DFT results

We ran transition-state theory on PBEsol with r2SCAN+rVV10's prefactor on a single Pt adatom at a B step (with a triangular microfacet) of Ag(111) (remark: the same calculation in r2SCAN+rVV10 missed its lab check on barriers; the adatom is metastable, as it's lower once it enters or rearranges the surface) and found that its rate per path of descending the step by a hop (25 °C) is 0.0044 s⁻¹, its rate per path of descending the step by a hop (100 °C) is 3.7 s⁻¹, its rate per path of descending the step by a hop (250 °C) is 8100 s⁻¹ and its rate per path of descending the step by a hop (400 °C) is 570000 s⁻¹. We ran transition-state theory on PBEsol with r2SCAN+rVV10's prefactor on a single In adatom at an A step (with a square microfacet) of Au(111) (remark: the same calculation in r2SCAN+rVV10 missed its lab check on barriers) and found that its rate per path of descending the step by a hop (25 °C) is 7.4e+09 s⁻¹ and its rate per path of descending the step by a hop (100 °C) is 1.9e+10 s⁻¹. When a lone Mn adatom at a step of Pt(100) whose edge runs along a close-packed row is calculated with transition-state theory on RPBE with r2SCAN+rVV10's prefactor (remark: the same calculation in r2SCAN+rVV10 missed its lab check on barriers), the rate per path of descending the step by a hop (25 °C) is 0.0096 s⁻¹, the rate per path of descending the step by a hop (100 °C) is 8.3 s⁻¹, the rate per path of descending the step by a hop (250 °C) is 18000 s⁻¹ and the rate per path of descending the step by a hop (400 °C) is 1.3e+06 s⁻¹.